{"compound": "CrFeCo2", "space_group": "Ama2", "method": "r²SCAN", "volume [Å^3/atom]": 11.5}
{"compound": "zinc-blende BP", "space_group": "F-43m", "system": "interstitial H", "method": "the study of a defect (r2SCAN, against HSE06's band edges, with one trapped carrier's self-interaction removed)", "mid-gap defect formation energy in the most favourable chemical-potential limit [eV]": 3.31}